DFT results

Calculations on a C atom (in C2H5Cl3Mo; bonded to 3 H and C) of the adsorbed product of the step O-MoCl4* + BEt3 → O-MoEtCl3* + BEt2Cl (earlier: MoCl5 binds at O-H and loses Cl as HCl) on (101) surface of α-cristobalite SiO₂ with a single-silanol density of 4.9 nm⁻² (0.61 nm⁻² coverage) with r²SCAN+rVV10 (remark: the product may have lower forms) yield a shortest C-H bond distance of 1.09 Å, a d_max(C–H) of 1.10 Å, a d(C–C) of 1.53 Å and a height above the topmost non-hydrogen atom of the adsorbate-free surface of 1.2 Å.
Calculations on a C atom (bonded to 3 H and N; one of 8 alike) of intact adsorbed Ti(NMe2)4 on pristine Mo(110) (0.89 nm⁻² coverage) with r²SCAN+rVV10 yield a shortest C-H bond distance of 1.09 Å, a d_max(C–H) of 1.10 Å, a carbon–nitrogen bond length of 1.45 Å and a height above the topmost non-hydrogen atom of the adsorbate-free surface of 5.2 Å.